Calculated properties

Crystal	System	Theory	Remark	E(+1/0) − EV(β-Ga2O3) [eV]
interstitial H near the interface of amorphous SiO2 on β-Ga2O3(-201)	5.2 Å into the β-Ga2O3 from interface 2, bonded to 1 O at charge +1, bonded to 2 Ga at charge -1	HISS	one site in one model; one charge is only metastable; the H stays a proton, with its electrons on the stack's own atoms; the same calculation in HSE06 missed its lab check	5.54